Formula, Symmetry, Functional, Enthalpy of formation [eV per atom]
Na2MgGeTe4, I-42m, r²SCAN+rVV10, -0.62
Ti2MoC2O2, P63/mmc, DFT-r2SCAN, -1.70
K3ScF6, Ia-3, r²SCAN+rVV10, -3.55
nickel(II) dichromate, P-1, r²SCAN+U, -1.53
AgNb2Se4, Cm, DFT-r2SCAN, -0.84
Ge5O(AsO4)6, R-3, r²SCAN+rVV10, -1.50
Hf8InSi8Sb4Te4, Cmmm, r²SCAN+rVV10, -0.64
magnesium scandium selenide, P6122, DFT-r2SCAN, -1.77
double perovskite Ba2ZnMoO6, -, DFT-r2SCAN, -2.59
calcium scandium oxide, Cmcm, DFT-r2SCAN, -3.69
ScAl3C3, P63/mmc, r²SCAN+rVV10, -0.51
YHfPt6, R-3m, DFT-r2SCAN, -1.12
BiHfS3Cl, Pnma, r²SCAN+rVV10, -1.27
Er3Ni13B2, P6/mmm, DFT-r2SCAN, -0.44
Hf10Ta6C15, Im-3m, DFT-PBEsol, -0.90
Cs2AgLuCl6, Fm-3m, r²SCAN+rVV10, -2.22
Ag4MoO5, I-4, r²SCAN+U, -0.89
BeZn2, P4/mmm, OFR2, 0.09
Cu3Mg2TaO6, P63/mcm, DFT-r2SCAN, -2.10
ThMo6Se8, R-3, r²SCAN+rVV10, -0.86
ThNbN3, Pnma, DFT-HSE06, -1.45
Sc3IrIn5, P-62m, DFT-r2SCAN, -0.56
MgTi36InSi16N18, Amm2, DFT-r2SCAN, -1.28
Mg3Zr4Si2, Amm2, DFT-r2SCAN, -0.32
wurtzite-stannite Cu2MnGeSe4, -, DFT-r2SCAN, -0.45
La2MnO4, P42/ncm, r²SCAN+U, -3.19
BaMg2Al2N4, P4/m, DFT-r2SCAN, -1.21
KLaHf2Te2O12, P-3, DFT-r2SCAN, -2.47
Sc2CrO6, I-42m, DFT-r2SCAN, -2.88
CuTi4Te8, P3m1, DFT-r2SCAN, -0.72
Ru3Pt, P-3m1, DFT-r2SCAN, 0.01
CsMoTcO7, Cmc21, r²SCAN+U+rVV10, -1.88